At the PBEsol level, a (100)-oriented intermetallic La3Ir surface (space group #62) (3.7 Å thick film) shows a calculated bandgap energy of 0.0 eV. According to PET-OMAD-S (machine-learned potential), KPbBi (space group P63mc) has a ΔH_f of -0.2 eV/atom. At the r²SCAN+D3(BJ)-ATM level, BiSF (space group #62) shows a calculated maximum gap around the Fermi energy of 2.280 eV and a calculated energy of the lowest unoccupied state relative to the highest occupied state of 2.280 eV. At the r2SCAN level, a (11-20)-oriented HfZrCN surface (space group #156) (8.0 Å thick film) shows a nearest-neighbor distance averaged over all atoms of 2.178 Å, a height difference between the highest and lowest nuclei in the film of 6.430 Å and a min. internuclear distance of 2.055 Å. At the r²SCAN+rVV10 level, hafnium vanadium indium carbide (HfV3In2C2) (space group #156) shows a near-Fermi-level density of states (DOS, window half-width ≈ 0.2 eV) of 0.635 states/eV per atom. At the TPSS level, CdTe (space group Pnma) (remark: doubtful: it includes the strain energy of another functional's geometry) shows a ΔH_f of -0.3 eV/atom. In experiments on CdTe (zincblende, F-43m), the formation enthalpy is -100 kJ/mol. At the PBEsol level, a (100)-oriented Nb3AsP2 surface (space group #43) (7.1 Å thick film) shows a nearest-neighbor distance averaged over all atoms of 2.472 Å, a height difference between the highest and lowest nuclei in the film of 6.304 Å and a min. internuclear distance of 2.377 Å. At the r²SCAN+D3(BJ)-ATM+SOC level, the (100) surface of yttrium silver sulfide (YAgS2) (space group #12) (13.0 Å thick film) shows an ionisation energy of 5.1 eV.